1. clean TiN(100), bis(ethylbenzene)molybdenum adsorbed on a full inhibitor layer of 3-hexyne (bound by hexyne → C6H9* + ½ H2; 2.8 per nm²), less one molecule per cell,, 10 Pa gas pressure, 1.78 nm² cell: transition-state theory on rev-vdW-DF2//r²SCAN+rVV10 (remark: not checked against measurements; a structure isn't fully relaxed; with estimated vibrations) log10 of the equilibrium fractional coverage by the intact molecule, ignoring reactions (250 °C) -7.2
2. MoP (space group P-6m2), freestanding (10-10) thin film (t = 0.84 nm), 6 atomic planes, different top and bottom terminations (top: P), ordered array of 9.7 N adatoms per nm² on the upper surface: r²SCAN (remark: this method missed its lab check on elements' work functions; the adsorbed layer is unstable against desorbing as molecules) work function (mean of the top and bottom faces) 4.64 eV
3. initially bare diamond(100), with symmetric dimers (2×1), after adsorbing 7.9 O per nm², reaction 1/2 O2(g) → O(surface), 1.01 nm² cell: rev-vdW-DF2//r²SCAN+rVV10 (remark: r2SCAN+rVV10 missed its lab check on metals; a rebuilt layer, which a real surface needn't reach; r2SCAN+rVV10's magnetism here may be an artefact) mean reaction energy (from zero up to this coverage) -2.82 eV, mean reaction energy (from 4.0 per nm² up to this coverage) -2.78 eV
4. gaseous dicarbonyl(cyclopentadienyl)(ethyl)ruthenium (RuCpEt(CO)2), C atom (bonded to O and Ru; one of 2 alike), free molecule: r²SCAN ΔSCF on r²SCAN+rVV10 geometries (remark: its lab check passed, but lacked some of these elements) core-level C 1s binding energy (from the vacuum level, calibrated to one measured line) 292.68 eV, core-level C 1s binding-energy shift (relative to C bonded to 4 H in gaseous CH4) 1.84 eV, initial-state part of the C 1s shift (relative to C bonded to 4 H in gaseous CH4) 3.39 eV, final-state (screening) part of the C 1s shift (relative to C bonded to 4 H in gaseous CH4) -1.55 eV
5. amorphous phase of In-Ga-Zn-O with 3:1:2 cation stoichiometry, O atom (bonded to 4 In; to 3 In without the defect; 2.58 Å from the defect) at an O vacancy holding one H (charge +1; as H on metal; the missing O was bonded to 3 In; nearest metals In at 2.0 Å, In at 2.0 Å, In at 2.2 Å, Ga at 3.5 Å and Zn at 3.7 Å): r²SCAN (remark: such values missed their lab check; a learned potential made the glass) quadrupole coupling C_Q of ¹⁷O 2.79 MHz, field-gradient asymmetry η 0.57
6. a shorted capacitor of tetragonal (P4mm) BaTiO3 (001) between SrO-ended SrRuO3(001) electrodes, 17 cation planes thick, ending in TiO2, cubic perovskite SrRuO3 strained to fit the film, abrupt single-domain model, with Zr in place of all the outermost cations at its top interface: LDA on r²SCAN+rVV10 geometries (remark: not checked against measurements; a band edge is near the Fermi level in r2SCAN+rVV10, so carriers may spill into the film) difference between the polarities in the two interfaces' mean electron barrier (polarized up minus down) 0.29 eV
7. gas-phase reaction MoCl5 + cyclo[CH2SiH2CH2SiH2] → Mo(CH2SiH2CH2SiH2Cl)Cl4, second reactant: a molecular model of a carbosilane ring of two Si; surface modeled: a low-k organosilicate: transition-state theory with Eckart tunneling on PBE0-D3(BJ)//ωB97X-D3(BJ) (ωB97X-V for some structures) (remark: not checked against measurements) log10 of the rate constant in cm³ molecule⁻¹ s⁻¹ (100 °C, high-pressure limit) -25.8, log10 of the rate constant in cm³ molecule⁻¹ s⁻¹ (200 °C, high-pressure limit) -23.6, log10 of the rate constant in cm³ molecule⁻¹ s⁻¹ (300 °C, high-pressure limit) -22.2, log10 of the rate constant in cm³ molecule⁻¹ s⁻¹ (400 °C, high-pressure limit) -21.1
8. a-Al2O3 slab with 7.2 surface OH per nm², reaction [C2H5O]* + Mo(PhEt)2 → [C2H5O]Mo(PhEt)* + PhEt (Mo(PhEt)2 = bis(ethylbenzene)molybdenum) at a full inhibitor layer of ethanol (bound by EtOH + OH* → C2H5O* + H2O; 5.4 per nm²), 1.11 nm² surface unit cell: r²SCAN+rVV10 (remark: not checked against measurements; an unconfirmed saddle; crowded by its periodic images; one patch of a glass that a learned potential made; the slab has a lower form) activation barrier (from the adsorbed state) 2.75 eV